Computed values

Cd7ZnSe5Te3 in Pm, P substituting for Se (site 2 of 5), 1 in 10 by DFT-PBEsol → substitution energy E_sub 1.8 eV
Ag₂MnSnS₄ in I-4, Al_Sn defect, 1/4 substitution by DFT-r2SCAN → substitution energy E_sub -1.3 eV
SnGe₃Se₃Te in Pm, Sb_Ge defect (site 3 of 3), doped with 16.7% antimony by r²SCAN+rVV10 → a-axis length 4.622 Å, unit cell dimension b 4.002 Å, lattice constant c 11.32 Å, mean distance between the dopant and its 3 nearest neighbours 2.889 Å, ΔV/V (per-atom volumes) 0.971 %
YZnGa₅ in P4/mmm, V_Zn× defect, 28-atom simulation cell by DFT-r2SCAN → average outward displacement of the defect's nearest neighbors -0.209 Å, maximum atomic displacement in the host lattice 0.213 Å
Bi2Sb2STe5 in Cm by SevenNet-l3i5+D3(BJ) (machine-learned potential) → G_VRH 15.63 GPa, aggregate Young's modulus Y (VRH) 40.98 GPa, ν_VRH 0.311
Ge₃SiC₄ in Pm, Ga_Si defect, 1/4 substitution by PET-OMAD-S (machine-learned potential) → substitution energy E_sub -0.1 eV
Zr₂FeSi₂ in C2/m, V_Fe× defect, 30-atom simulation cell by DFT-PBEsol → density of states N(E) averaged over approximately E_F ± 0.4 eV 0.648 states/eV per atom
NbCo5PtAl in Amm2 by DFT-r2SCAN → calculated band gap 0.0 eV
stannite copper zinc germanium sulfide in I-42m, vanadium substituting for Cu, 1/10 substitution by DFT-HSE06 (remark: doubtful: the moment doesn't fit the electron count, so bands are partly filled on this k-mesh) → calculated max. energy gap near E_F 0.944 eV, calculated energy gap between occupied and unoccupied states 0.000 eV, cell spin magnetic moment 1.25 μB, largest atomic spin magnetic moment 1.244 μB; vs measured: undoped Cu2ZnGeS4 (stannite, I-42m): band gap = 2.25 eV (300 K, direct)
BaSeAsPO₈ in Cm by DFT-HSE06 → calculated band gap 3.8 eV
PdAgCu₄Sn₂ in Pm, Sn_Pd× defect, 32-atom simulation cell by DFT-r2SCAN → average outward displacement of the defect's nearest neighbors 0.076 Å, maximum atomic displacement in the host lattice 0.269 Å
Sc₆As₂PSb₃ in C2/m by MACE-MPA-0 (machine-learned potential) → formation energy from the elements -1.2 eV/atom